compound  symmetry  case  functional  remark  result
cobalt silicide CoSi2  Fm-3m  brittle cleavage along a (111) sheet of Pd solutes occupying Co lattice sites, fluorite-type structure, 2.05 Pd per nm² (1 per 4 primitive surface cells), charge-neutral cell, cleaved between atomic planes 1.53 Å apart, Si-terminated on both sides, Pd on the relaxed surface after cleavage  DFT (r2SCAN)  -  partial charge on palladium from Bader analysis -1.18 e; nearest Pd–Si separation 2.417 Å; z(Pd) − z(topmost host atom) -0.54 Å
clean (111) surface of palladium  -  surface Pd atom (bonded to H and 9 Pd, and to Si of the adsorbate; 0.1 Å above the adsorbate-free surface's top heavy atom) beside reacted SiHCl3 (split into Cl3Si (on Pd) and H (on Pd)), adsorption density 0.95 nm⁻²  r²SCAN on r²SCAN+rVV10 geometries  other products may be lower  ground-state Bader charge of Pd -0.09 e; final-state Bader charge of Pd, including the core-hole charge 0.15 e